Computed values

Formula & Space group & Theory & Result \\
\hline
rhombohedral Co8 Hf3 Ni1 & R3m, No. 160 & DFT-r2SCAN & average Bader charge of Hf 1.51 e; average Bader charge of Co -0.52 e; average Bader charge of Ni -0.34 e \\
trigonal Co1 Si4 & P3121, No. 152 & DFT-r2SCAN & V_zz(Co) -1.96 ×10²¹ V/m²; quadrupole asymmetry parameter for cobalt 0.74; magnitude of C_Q(Co) 19.9 MHz; maximum cobalt nuclear quadrupole resonance (NQR) frequency 4.03 MHz \\
tetragonal Ag2 Cl2 Cs3 F5 & I4/mmm, No. 139 & DFT-r2SCAN & formation energy -1.98 eV per atom \\
monoclinic F7 In1 Sn1 & P21/c, No. 14 & DFT-r2SCAN & 5s orbital population per In atom (occupied states) 0.4; occupied In 5s band centre relative to the VBM -4.52 eV; 5p orbital population per In atom (occupied states) 0.5; occupied In 5p band centre relative to the VBM -2.81 eV; 5s orbital population per Sn atom (occupied states) 0.5; occupied Sn 5s band centre relative to the VBM -5.65 eV \\
tetragonal As1 Pd2 Sn1 Sr1 & P4/nmm, No. 129 & DFT-r2SCAN & hyperbolic window width 0.00 eV; mean ε2 over 800–2500 nm (interband only, no Drude term) 28 \\
LaRhSi & P213 & DFT-r2SCAN & optical absorption per unit volume of a small spherical particle in water between 400 and 700 nm 17 μm²/μm³; optical absorption per unit volume of a small spherical particle in water between 700 and 1350 nm 4.1 μm²/μm³ \\
FeNi2AuN & P4/mmm & DFT-r2SCAN & total magnetic moment per atom 0.00 μB/atom \\
Zr2AuGa & P4/mmm & DFT-r2SCAN & μ_0M 0.069 T; spin polarization ratio at the Fermi level -6 % \\
monoclinic Bi2 P1 Se1 Sr6 & P21/c, No. 14 & r2SCAN+rVV10 & 4p orbital population per Se atom (occupied states) 5.4; centre of gravity of the occupied Se 4p states with respect to the Fermi energy -4.08 eV \\
hexagonal Al5 Ba5 In1 & P-6m2, No. 187 & DFT-r2SCAN & bulk modulus K 28 GPa \\
Ag8Te & I4/mmm & DFT-r2SCAN & lightness in the CIE L*a*b* color space 83; CIELAB a* 5; CIE 1976 b* coordinate 6; CIELAB chroma 7 \\
NaAl5Ti2O12 & Pbam & r2SCAN + SOC & spin splitting of the valence band 0.00 meV; linear-in-k valence-band spin-splitting parameter 0.00 eV Å; conduction-band spin splitting 0.00 meV; SOC-induced spin-splitting parameter α (conduction band) 0.00 eV Å \\
Heusler Ru2CrSn & - & DFT-r2SCAN & formation energy -0.14 eV per atom \\
Rb4AmO4 & C2/m & DFT-r2SCAN & density of states at the Fermi level 0.037 per eV per atom \\
tetragonal Co1 Ru1 Si2 Sr1 & I-4m2, No. 119 & DFT-r2SCAN & mean ε2 over 800–2500 nm (interband only, no Drude term) 20 \\
K2HgGeCl6 & R3 & DFT-HSE06 & computed minimum direct energy gap 2.61 eV; computed band gap including spin-orbit coupling 1.79 eV; computed minimum direct band gap with spin-orbit coupling 2.60 eV \\
tetragonal Eu1 H2 O4 Si1 & I-42d, No. 122 & DFT-r2SCAN & magnitude of C_Q(H) 0.024 MHz; maximum hydrogen nuclear quadrupole resonance (NQR) frequency 0.020 MHz; V_zz(Si) -0.116 ×10²¹ V/m²; quadrupole asymmetry parameter for silicon 0.00; V_zz(O) -5.17 ×10²¹ V/m²; quadrupole asymmetry parameter for oxygen 0.95 \\
monoclinic Cr3 Fe1 & P2/m, No. 10 & DFT-r2SCAN & density of states at the Fermi level 0.11 per eV per atom \\
LaAgIn6 & P4/mmm & DFT-r2SCAN & V_zz(La) 0.90 ×10²¹ V/m²; quadrupole asymmetry parameter for lanthanum 0.00; magnitude of C_Q(La) 4.46 MHz; maximum lanthanum nuclear quadrupole resonance (NQR) frequency 0.956 MHz; V_zz(Ag) 1.82 ×10²¹ V/m²; quadrupole asymmetry parameter for silver 0.00 \\
rhombohedral C2 Hf3 & R-3m, No. 166 & DFT-r2SCAN & mean ε2 over 800–2500 nm (interband only, no Drude term) 22 \\
langbeinite-type Cs2Mg2W3O12 & - & DFT-r2SCAN & shear modulus 30.4 GPa; E 74.0 GPa; Poisson's ratio σ 0.22; ρ 5.41 g/cm3; incompressibility K 43.5 GPa; universal elastic anisotropy index 0.04 \\
orthorhombic Ca1 Ge4 La1 Pd2 & Amm2, No. 38 & DFT-r2SCAN & shear modulus 30.6 GPa; E 82.2 GPa; Poisson's ratio σ 0.34; ρ 6.82 g/cm3; incompressibility K 85.0 GPa; universal elastic anisotropy index 0.38 \\
rhombohedral Ag6 As1 S6 Sb1 & R3, No. 146 & r2SCAN shifted to the HSE06 gap & real part of the refractive index at 589 nm with the electric field perpendicular to c 3.09; n_c(589 nm) 2.87 \\
trigonal Ba3 Mn2 O9 Sc1 & P-3m1, No. 164 & r2SCAN+U & ε_2^inter(0.5 eV) 6.6; ε_2^inter(0.75 eV) 2.0; ε_2^inter(1 eV) 0.73; ε_2^inter(1.25 eV) 0.16; ε_2^inter(1.5 eV) 0.07; ε_2^inter(2 eV) 3.1 \\
tetragonal Ac1 K1 O4 Ti1 & P4/nmm, No. 129 & DFT-HSE06 & computed band gap 4.09 eV \\
rhombohedral F6 Li1 Rh1 & R-3, No. 148 & DFT-r2SCAN & splitting between the top valence band and the next same-spin band 0.48 eV \\
Ag5Zn2Al2 & P-1 & DFT-r2SCAN & ε_2^inter(3 eV) 11; ε_2^inter(5 eV) 3.4 \\
La4SiTeSe2 & P2/m & r2SCAN+rVV10 & lightness in the CIE L*a*b* color space 58; CIELAB a* 1; CIE 1976 b* coordinate -1; CIELAB chroma 2 \\
tetragonal Au2 Pt1 Y1 & I-4m2, No. 119 & DFT-r2SCAN & ε_2^inter(3 eV) 15; ε_2^inter(5 eV) 7.7 \\
hexagonal Be5 Hf1 & P6/mmm, No. 191 & DFT-r2SCAN & (ρλ)_max (worst transport axis) 20.9 ×10⁻¹⁶ Ω m² \\
beta-Li3TaO4 & C2/c & DFT-r2SCAN & electron DOS mass m_de 2.7 m_0; effective density of states for electrons at T = 300 K 1.1e+20 cm⁻³; spacing of the two lowest CBs 0.00 eV; hole eff. mass 4.5 m_0; valence-band density-of-states effective mass 9.0 m_0; VB effective density of states at 300 K 6.8e+20 cm⁻³ \\
Sc3Au2Sn3 & P-62m & DFT-r2SCAN & average Bader charge of Sc 1.54 e; average Bader charge of Au -1.53 e; average Bader charge of Sn -0.52 e \\